Simulation summary

[DFT-LDA] orthorhombic VCrB4 (space group Immm) (remark: doubtful: it includes the strain energy of another functional's geometry): excess enthalpy over a mechanical mixture of P6/mmm VB2 and P6/mmm CrB2 = -5.916 meV per atom